LaIr2GaGe [No. 129]
functional: r2SCAN meta-GGA
theoretical bandgap: 0.00 eV

Ag2AlBSe4 [No. 82]
functional: PBEsol+D3(BJ)
average electron effective mass: 0.13 mₑ

In4N3P [Pm], S substituting for N (site 2 of 3), 1 in 12
functional: DFT-LDA
remark: doubtful: it includes the strain energy of another functional's geometry
substitution energy: -0.34 eV

AlGaB4 [No. 71]
functional: DFT-LDA
theoretical bandgap: 0.00 eV

bcc Cr, Co_Cr, 6.25% Co substitution
functional: r2SCAN meta-GGA
near-Fermi-level density of states (DOS, window half-width ≈ 0.4 eV): 0.794 states/eV per atom
degree of spin polarisation around E_F: 2.76 %
net spin magnetic moment per cell: 2.288 μ_B
largest local spin magnetic moment μ_spin: 1.648 μ_B

rock-salt CdS, substitutional vanadium on the Cd site, 6.25% V substitution
functional: HSE06 hybrid DFT
theoretical gap between the highest occupied and lowest unoccupied levels: 0.780 eV
net spin magnetic moment per cell: 3 μ_B
largest local spin magnetic moment μ_spin: 2.693 μ_B

V3Mn2Fe [No. 123], Cr_Mn, on 1 of 8 sublattice sites
functional: optPBE-vdW
near-Fermi-level density of states (DOS, window half-width ≈ 0.4 eV): 0.959 states/eV per atom
degree of spin polarisation around E_F: 14.18 %
largest local spin magnetic moment μ_spin: 1.166 μ_B

(11-20) Sc4C2SbTe surface [No. 187], film thickness 3.4 Å
functional: r2SCAN meta-GGA
E_vac − E_F: 3.17 eV